Computed values

| Formula | System | Method | Remark | Isotropic hyperfine coupling constant of ¹⁷⁷Hf [MHz] | Dipolar ¹⁷⁷Hf hyperfine coupling constant T (A∥ = a_iso + 2T) [MHz] |
|---|---|---|---|---|---|
| monoclinic HfO2 | (V(O) + Sc(Hf)) complex, charge 0, spin 1/2, on the O site with 3 Hf at a mean 2.08 Å, about C1 symmetry, nucleus: Hf with 6 O at 2.03 to 2.22 Å, with the most spin | PBEsol on HSE06 geometries | hardly checked against measurements for such a metal; the orbital term is left out, and may be large; the isotropic part lacks core polarization | 179 | 13.4 |